formula	space group	system	functional	result
SnSi<sub>3</sub>C<sub>2</sub>Ge<sub>2</sub>	Amm2	under 6 GPa	PBEsol	first-shell Si bond distance (max.) 1.999 Å; dilatation ΔV/V -5.014 %
Pd<sub>3</sub>CoGe<sub>2</sub>Si<sub>2</sub>	Pm	under 3 GPa	r2SCAN	first-shell Si bond distance (max.) 2.690 Å; dilatation ΔV/V -1.782 %
HfTiSi4	Amm2	-0.5% biaxial strain in the (010) plane	PBE	first-shell Si bond distance (max.) 2.800 Å; out-of-plane strain ε<sub>⊥</sub> for the (010) orientation 0.360 %
GeSiN<sub>2</sub>O	P2<sub>1</sub>	(100) plane strained biaxially by -3%	PBE	first-shell Si bond distance (max.) 1.737 Å; out-of-plane strain ε<sub>⊥</sub> for the (100) orientation 1.550 %